DFT results

ordered Sn₀.₅Ge₁.₅Pb in I4̄m2 (+1.5% strain applied along the [100] axis) was studied in DFT (PBEsol), where its average volume per atom equals 30.7 Å3/atom.
Cd₃Br₄Cl₂ in P1̄ was studied in DFT (LDA), where its average volume per atom equals 26.3 Å3/atom.
Within PET-OMAD-S (machine-learned potential), GaVC₂ in P3m1 (ε_biax = +1% in the (0001) plane) is found to have an average volume per atom of 12.0 Å3/atom.
ZrSn₃C₄ in P4̄3m was studied in SevenNet-0 (machine-learned potential), where its average volume per atom equals 16.5 Å3/atom.